First-principles data

Compound  Symmetry  Functional  Density of states N(E) averaged over approximately E<sub>F</sub> ± 0.2 eV [states/eV per atom]
TiVCN  P4mm  LDA  0.555